Simulation summary

* TcSi [Pm-3m]: r²SCAN density ρ 8.18 g/cm^3, E_hull (compound itself excluded from the hull) 100 meV/atom, cohesive energy per atom 5.89 eV per atom, total DOS at the Fermi energy 0.63 per eV per atom [experimental value: TcSi (P213): density = 7.848 g/cm³ (X-ray)]
* LaIn3(BO3)4 [R32, #155]: r²SCAN density ρ 5.16 g/cm^3, E_hull (compound itself excluded from the hull) 20 meV/atom, cohesive energy per atom 6.00 eV per atom
* Mn2As (dimanganese arsenide) [Pm, #6]: r²SCAN density ρ 6.67 g/cm^3, E_hull (compound itself excluded from the hull) 39 meV/atom, cohesive energy per atom 3.43 eV per atom, total DOS at the Fermi energy 0.50 per eV per atom
* NiCo3As4HTe4 [P1, #1], spin-restricted: r²SCAN density ρ 7.74 g/cm^3, cohesive energy per atom 3.32 eV per atom, total DOS at the Fermi energy 0.49 per eV per atom
* Cd2Sn7Te10 [R3m, #160]: r²SCAN density ρ 6.08 g/cm^3, E_hull (compound itself excluded from the hull) 17 meV/atom, cohesive energy per atom 2.81 eV per atom, total DOS at the Fermi energy 0.33 per eV per atom
* K2CoSi3O9 [P63/m, #176]: r²SCAN+U density ρ 3.26 g/cm^3, E_hull (compound itself excluded from the hull) 63 meV/atom
* Y4GaO6(AsO4) [Cc]: r²SCAN density ρ 4.80 g/cm^3, E_hull (compound itself excluded from the hull) 57 meV/atom, cohesive energy per atom 6.25 eV per atom
* MgZn3 [P63/mmc, #194]: r²SCAN density ρ 5.90 g/cm^3, E_hull (compound itself excluded from the hull) 67 meV/atom, cohesive energy per atom 1.59 eV per atom, total DOS at the Fermi energy 0.23 per eV per atom
* CuZn16Sn8Si8P31 [P1, #1]: r²SCAN density ρ 4.06 g/cm^3, E_hull (compound itself excluded from the hull) 42 meV/atom, cohesive energy per atom 3.35 eV per atom
* TiSnF6 [Fm-3m, #225]: r²SCAN density ρ 3.01 g/cm^3, E_hull (compound itself excluded from the hull) 49 meV/atom, cohesive energy per atom 4.81 eV per atom
* Ba2CeYTi2N6 [Cc, #9]: r²SCAN density ρ 5.64 g/cm^3, E_hull (compound itself excluded from the hull) 56 meV/atom, cohesive energy per atom 5.76 eV per atom
* CsLa12Zn6Ge5AsO13 [Pm, #6]: r²SCAN density ρ 6.27 g/cm^3, E_hull (compound itself excluded from the hull) 15 meV/atom, cohesive energy per atom 5.43 eV per atom
* Ta3Au2C2 [R-3m, #166]: r²SCAN density ρ 16.11 g/cm^3, E_hull (compound itself excluded from the hull) 18 meV/atom, cohesive energy per atom 7.05 eV per atom, total DOS at the Fermi energy 0.52 per eV per atom
* Ac3BiS3 [Cc]: r²SCAN+rVV10 density ρ 7.98 g/cm^3, E_hull (compound itself excluded from the hull) 70 meV/atom, cohesive energy per atom 5.45 eV per atom
* Zr2TaSi2 [P4/mbm]: r²SCAN density ρ 7.91 g/cm^3, E_hull (compound itself excluded from the hull) -12 meV/atom, cohesive energy per atom 6.62 eV per atom, total DOS at the Fermi energy 0.35 per eV per atom
* Mg2FeTi3N6 [C2/m, #12]: r²SCAN density ρ 4.76 g/cm^3, E_hull (compound itself excluded from the hull) 21 meV/atom, cohesive energy per atom 5.62 eV per atom, total DOS at the Fermi energy 0.13 per eV per atom